Calculated properties

According to r2SCAN, a scandium dopant on a magnesium site complexed with a sodium dopant on a magnesium site in MgO (magnesium monoxide) has a pairing energy (Na_Mg[-1] + Sc_Mg[+1] → (Na_Mg-Sc_Mg)[0], positive means attraction) of 0.52 eV.
According to PBE0, a gallium dopant on an indium site complexed with a carbon dopant on an oxygen site in bixbyite diindium trioxide (remark: C_O–Ga_In(+6) may not be converged; C_O(+6) may not be converged) has a pairing energy (C_O[+6] + Ga_In[0] → (C_O-Ga_In)[+6], positive means attraction) of 1.57 eV.
At the r2SCAN level, an yttrium dopant on a hafnium site complexed with a scandium dopant on a hafnium site in ordered Hf0.5Zr0.5O2 in Pc, #7 (alloy in an ordered configuration) (remark: the host may rearrange around Sc_Hf–Y_Hf(+1); the host may rearrange around Sc_Hf(+1)) shows a pairing energy (Sc_Hf[+1] + Y_Hf[0] → (Sc_Hf-Y_Hf)[+1], positive means attraction) of 0.12 eV.
At the HSE06 level, Y on Ca's site next to interstitial H in CaF2 in Fm-3m shows a pairing energy (Y_Ca[+1] + H_i[-1] → (Y_Ca-H_i)[0], positive means attraction) of 0.71 eV.
According to HSE06, interstitial hydrogen complexed with a calcium dopant on an yttrium site in cubic yttrium sesquioxide has a pairing energy (Ca_Y[0] + H_i[+1] → (Ca_Y-H_i)[+1], positive means attraction) of 0.25 eV, a pairing energy (Ca_Y[-1] + H_i[+1] → (Ca_Y-H_i)[0], positive means attraction) of 0.47 eV and a pairing energy (Ca_Y[-1] + H_i[-1] → (Ca_Y-H_i)[-2], positive means attraction) of -0.29 eV.
At the r2SCAN level, interstitial hydrogen complexed with a beryllium vacancy in wurtzite beryllium monoxide in P6_3mc, #186 shows a pairing energy (V_Be[0] + H_i[+1] → (V_Be-H_i)[+1], positive means attraction) of 2.14 eV, a pairing energy (V_Be[-1] + H_i[+1] → (V_Be-H_i)[0], positive means attraction) of 2.99 eV, a pairing energy (V_Be[-2] + H_i[+1] → (V_Be-H_i)[-1], positive means attraction) of 3.88 eV and a pairing energy (V_Be[-2] + H_i[-1] → (V_Be-H_i)[-3], positive means attraction) of -0.92 eV.
At the r2SCAN level, a nitrogen dopant on an oxygen site complexed with a beryllium dopant on a gallium site in β-gallium sesquioxide shows a pairing energy (Be_Ga[-1] + N_O[0] → (Be_Ga-N_O)[-1], positive means attraction) of -0.12 eV and a pairing energy (Be_Ga[-1] + N_O[-1] → (Be_Ga-N_O)[-2], positive means attraction) of -0.94 eV.
At the PBE0 level, C on O's site next to interstitial F in alpha-quartz SiO2 in P3221 (remark: C_O–F_i can rearrange into a lower defect; F_i can rearrange into a lower defect) shows a pairing energy (C_O[+2] + F_i[-1] → (C_O-F_i)[+1], positive means attraction) of 4.96 eV, a pairing energy (C_O[0] + F_i[0] → (C_O-F_i)[0], positive means attraction) of 4.45 eV and a pairing energy (C_O[0] + F_i[-1] → (C_O-F_i)[-1], positive means attraction) of 0.91 eV.
At the HSE06 level, a silicon vacancy complexed with a chlorine dopant on a carbon site in 4H-carborundum in P6_3mc, #186 (remark: v_Si can rearrange into a lower defect) shows a pairing energy (Cl_C[+3] + V_Si[-1] → (Cl_C-V_Si)[+2], positive means attraction) of 4.61 eV, a pairing energy (Cl_C[+2] + V_Si[-1] → (Cl_C-V_Si)[+1], positive means attraction) of 5.60 eV, a pairing energy (Cl_C[+1] + V_Si[-1] → (Cl_C-V_Si)[0], positive means attraction) of 6.28 eV and a pairing energy (Cl_C[+1] + V_Si[-2] → (Cl_C-V_Si)[-1], positive means attraction) of 6.79 eV.
At the HSE06 level, a boron vacancy complexed with a silicon dopant on an arsenic site in cubic boron monoarsenide in F-43m, #216 shows a pairing energy (Si_As[-1] + V_B[0] + h⁺ → (Si_As-V_B)[0], positive means attraction) of 1.05 eV, a pairing energy (Si_As[-1] + V_B[0] → (Si_As-V_B)[-1], positive means attraction) of 0.39 eV and a pairing energy (Si_As[-1] + V_B[-1] → (Si_As-V_B)[-2], positive means attraction) of 0.13 eV.
According to HSE06, a substitutional magnesium dopant complexed with a substitutional arsenic dopant in cubic diamond (carbon) has a pairing energy (As_C[+1] + Mg_C[0] → (As_C-Mg_C)[+1], positive means attraction) of 2.70 eV, a pairing energy (As_C[+1] + Mg_C[-1] → (As_C-Mg_C)[0], positive means attraction) of 2.42 eV and a pairing energy (As_C[+1] + Mg_C[-2] → (As_C-Mg_C)[-1], positive means attraction) of 2.10 eV.
According to PBE0, Hf on Al's site next to Zr on Al's site in wurtzite AlN in P63mc has a pairing energy (Hf_Al[+1] + Zr_Al[+1] → (Hf_Al-Zr_Al)[+2], positive means attraction) of -0.55 eV, a pairing energy (Hf_Al[+1] + Zr_Al[0] → (Hf_Al-Zr_Al)[+1], positive means attraction) of 0.51 eV, a pairing energy (Hf_Al[0] + Zr_Al[0] → (Hf_Al-Zr_Al)[0], positive means attraction) of 1.25 eV and a pairing energy (Hf_Al[0] + Zr_Al[-1] → (Hf_Al-Zr_Al)[-1], positive means attraction) of 1.57 eV.
At the HSE06 level, N on P's site next to a vacancy of P in zinc-blende InP in F-43m shows a pairing energy (p-type limit, E_F = E_v, positive means attraction) of 0.13 eV, a pairing energy (E_F = E_v + E_g/2, positive means attraction) of 0.09 eV, a pairing energy (n-type limit, E_F = E_c, positive means attraction) of 0.20 eV and a pairing energy (neutral pair from neutral constituents, positive means attraction) of 0.23 eV.
According to HSE06, a nitrogen dopant on an oxygen site complexed with a hafnium dopant on a zirconium site in baddeleyite (zirconium(IV) oxide) (remark: Hf_Zr–N_O(+5) may not be converged) has a pairing energy (Fermi level at the host's own trapped hole's level, positive means attraction) of 0.02 eV.
At the PBE0 level, a silicon dopant on a lanthanum site complexed with a nitrogen dopant on an oxygen site in hexagonal lanthanum sesquioxide in P-3m1, #164 (remark: the host may rearrange around N_O(+2)) shows a pairing energy (N_O[+2] + Si_La[+1] → (N_O-Si_La)[+3], positive means attraction) of 0.61 eV.
At the HSE06 level, a zinc dopant on an aluminum site complexed with a gallium dopant on an aluminum site in α-aluminum(III) oxide in R-3c, #167 shows a pairing energy (p-type limit, E_F = E_v, positive means attraction) of -0.12 eV, a pairing energy (E_F = E_v + E_g/2, positive means attraction) of 0.01 eV and a pairing energy (neutral pair from neutral constituents, positive means attraction) of 0.01 eV.
At the HSE06 level, an arsenic vacancy complexed with a beryllium dopant on an aluminum site in AlAs (aluminium arsenide) shows a pairing energy (p-type limit, E_F = E_v, positive means attraction) of 1.56 eV, a pairing energy (E_F = E_v + E_g/2, positive means attraction) of 0.90 eV and a pairing energy (neutral pair from neutral constituents, positive means attraction) of 2.27 eV.
According to PBE0, interstitial hydrogen complexed with a tantalum dopant on a tin site in rutile tin(IV) oxide in P4_2/mnm, #136 has a pairing energy (Ta_Sn[+1] + H_i[+1] → (Ta_Sn-H_i)[+2], positive means attraction) of -0.32 eV.
According to r2SCAN, interstitial fluorine complexed with a tin dopant on an indium site in InGaZnO4 (indium gallium zinc oxide) in P2/m, #10 (alloy in an ordered configuration) (remark: Sn_In–F_i(+1) is lower with its parts further apart; the host may rearrange around Sn_In–F_i(+1); Sn_In–F_i can rearrange into a lower defect; F_i can rearrange into a lower defect) has a pairing energy (Sn_In[+1] + F_i[0] → (Sn_In-F_i)[+1], positive means attraction) of -0.03 eV.
At the r2SCAN level, a silicon vacancy complexed with a fluorine dopant on an oxygen site in sinoite (disilicon dinitride oxide) (remark: the host may rearrange around v_Si(-2); v_Si can rearrange into a lower defect) shows a pairing energy (F_O[+1] + V_Si[-2] → (F_O-V_Si)[-1], positive means attraction) of 4.07 eV.
According to PBE0, an oxygen dopant on a nitrogen site complexed with a boron dopant on a silicon site in β-trisilicon tetranitride (remark: the host may rearrange around O_N(-1)) has a pairing energy (B_Si[-1] + O_N[-1] → (B_Si-O_N)[-2], positive means attraction) of -0.36 eV.
At the HSE06 level, a tin vacancy complexed with a tin vacancy in α-tin(II) oxide (remark: the host may rearrange around v_Sn–v_Sn(-2)) shows a pairing energy (V_Sn[-2] + V_Sn[-2] + 2 h⁺ → (V_Sn-V_Sn)[-2], positive means attraction) of 0.18 eV.
According to HSE06, a silicon vacancy complexed with a titanium dopant on a hafnium site in zircon-type hafnium(IV) silicate (remark: the host may rearrange around Ti_Hf–v_Si(+1); a lower state of Ti_Hf–v_Si(+1) may be missing; Ti_Hf–v_Si can rearrange into a lower defect; v_Si(+2) can rearrange into a lower defect; the host may rearrange around v_Si(+2); v_Si can rearrange into a lower defect) has a pairing energy (p-type limit, E_F = E_v, positive means attraction) of 2.40 eV.
According to HSE06, Al on Ti's site next to Nb on Ti's site in anatase TiO2 in I41/amd has a pairing energy (E_F = E_v + E_g/2, positive means attraction) of 0.12 eV, a pairing energy (n-type limit, E_F = E_c, positive means attraction) of 0.12 eV and a pairing energy (neutral pair from neutral constituents, positive means attraction) of 3.02 eV.
At the HSE06 level, a tin dopant on a hafnium site complexed with an aluminum dopant on a hafnium site in baddeleyite-type hafnium(IV) oxide (remark: the host may rearrange around Al_Hf–Sn_Hf(+1); the host may rearrange around Al_Hf(+1)) shows a pairing energy (Fermi level at the host's own trapped hole's level, positive means attraction) of 0.10 eV.
According to HSE06, a germanium vacancy complexed with a boron dopant on a germanium site in zinc-blende Si0.5Ge0.5 in F-43m, #216 (alloy in an ordered configuration) (remark: B_Ge–v_Ge(-2) can rearrange into a lower defect; v_Ge(-1) can rearrange into a lower defect) has a pairing energy (B_Ge[-1] + V_Ge[-1] → (B_Ge-V_Ge)[-2], positive means attraction) of -0.11 eV.
According to HSE06, interstitial hydrogen complexed with a fluorine dopant on an oxygen site in ZnO (zinc monoxide) has a pairing energy (n-type limit, E_F = E_c, positive means attraction) of -0.29 eV and a pairing energy (neutral pair from neutral constituents, positive means attraction) of -0.29 eV.
According to r2SCAN, an iron dopant on a gallium site complexed with a carbon dopant on a gallium site in GaN (gallium mononitride) has a pairing energy (C_Ga[+2] + Fe_Ga[0] → (C_Ga-Fe_Ga)[+2], positive means attraction) of 0.51 eV, a pairing energy (C_Ga[+1] + Fe_Ga[0] → (C_Ga-Fe_Ga)[+1], positive means attraction) of 0.11 eV and a pairing energy (C_Ga[+1] + Fe_Ga[-1] → (C_Ga-Fe_Ga)[0], positive means attraction) of 0.90 eV.
According to PBE0, a germanium vacancy complexed with a silicon dopant on a germanium site in alpha-quartz germanium(IV) oxide (remark: Si_Ge–v_Ge(-4) may not be converged; Si_Ge–v_Ge can rearrange into a lower defect; v_Ge(-4) may not be converged; v_Ge can rearrange into a lower defect) has a pairing energy (Si_Ge[0] + V_Ge[-4] → (Si_Ge-V_Ge)[-4], positive means attraction) of -0.37 eV.
According to r2SCAN, a magnesium dopant on a boron site complexed with a beryllium dopant on a boron site in h-boron nitride (remark: Be_B–Mg_B(-2) has rearranged away from the named sites) has a pairing energy (Be_B[-1] + Mg_B[-1] → (Be_B-Mg_B)[-2], positive means attraction) of 0.03 eV.
According to HSE06, a phosphorus dopant on a tellurium site complexed with a chlorine dopant on a tellurium site in ZnTe (zinc telluride) (remark: the host may rearrange around Cl_Te–P_Te(-2); the host may rearrange around Cl_Te(-1)) has a pairing energy (n-type limit, E_F = E_c, positive means attraction) of -0.12 eV.
According to r2SCAN, a gallium vacancy complexed with a silicon dopant on a gallium site in CuAu-I ordered In0.5Ga0.5As in P-4m2, #115 (alloy in an ordered configuration) (remark: Si_Ga–v_Ga can rearrange into a lower defect; v_Ga can rearrange into a lower defect) has a pairing energy (Si_Ga[+1] + V_Ga[-2] → (Si_Ga-V_Ga)[-1], positive means attraction) of 0.69 eV.